Q: What does rev-vdW-DF2 give for Bi4SeS2 (R-3m)?
A: The mass per unit volume is 7.97 g/cm^3, the E_hull (compound itself excluded from the hull) is 33 meV/atom and the DOS at EF is 0.15 per eV per atom.

Q: What does DFT (r2SCAN) give for cubic Ti3SnO (#221)?
A: The mass per unit volume is 6.21 g/cm^3, the E_hull (compound itself excluded from the hull) is 92 meV/atom, the cohesive energy is 5.30 eV atom⁻¹ and the DOS at EF is 0.74 per eV per atom.

Task: estimate the DFT (r2SCAN) result for Ca2RuO4 (P21/c).
Answer: mass per unit volume 4.63 g/cm^3, E_hull (compound itself excluded from the hull) 24 meV/atom, cohesive energy 5.50 eV atom⁻¹ and DOS at EF 0.26 per eV per atom

Q: What does DFT (r2SCAN) give for hexagonal Sr7Ag3 (#186)?
A: The mass per unit volume is 3.82 g/cm^3 and the cohesive energy is 2.29 eV atom⁻¹.

Task: estimate the DFT (r2SCAN) result for monazite-type BiPO4 (P21/c).
Answer: mass per unit volume 6.80 g/cm^3, E_hull (compound itself excluded from the hull) -89 meV/atom and cohesive energy 4.91 eV atom⁻¹
In experiments on BiPO4 (P21/m), the density is 6.323 g/cm³.

Task: estimate the DFT (r2SCAN) result for MgHfAl4 (F-43m).
Answer: mass per unit volume 4.90 g/cm^3, E_hull (compound itself excluded from the hull) 101 meV/atom, cohesive energy 3.94 eV atom⁻¹ and DOS at EF 0.73 per eV per atom

Q: What does r2SCAN+rVV10 give for hexagonal PtAg (#187)?
A: The mass per unit volume is 15.90 g/cm^3, the E_hull (compound itself excluded from the hull) is 12 meV/atom, the cohesive energy is 4.71 eV atom⁻¹ and the DOS at EF is 0.38 per eV per atom.

Task: estimate the DFT (r2SCAN) result for orthorhombic CaMg4Ir (#63).
Answer: mass per unit volume 3.94 g/cm^3, E_hull (compound itself excluded from the hull) 43 meV/atom, cohesive energy 2.92 eV atom⁻¹ and DOS at EF 0.40 per eV per atom

Task: estimate the DFT (r2SCAN) result for rhombohedral Al6Ge5 (#167).
Answer: mass per unit volume 3.95 g/cm^3, E_hull (compound itself excluded from the hull) 47 meV/atom and cohesive energy 3.68 eV atom⁻¹

Q: What does DFT (r2SCAN) give for delafossite AgScO2 (R-3m)?
A: The mass per unit volume is 5.57 g/cm^3, the E_hull (compound itself excluded from the hull) is -31 meV/atom and the cohesive energy is 5.63 eV atom⁻¹.

Task: estimate the r2SCAN+U result for monoclinic BaMgScF7 (#14).
Answer: mass per unit volume 4.17 g/cm^3 and E_hull (compound itself excluded from the hull) 18 meV/atom

Q: What does DFT (r2SCAN) give for Ba6Rh2Ag (P-31m)?
A: The mass per unit volume is 4.68 g/cm^3, the E_hull (compound itself excluded from the hull) is 24 meV/atom, the cohesive energy is 3.09 eV atom⁻¹ and the DOS at EF is 0.63 per eV per atom.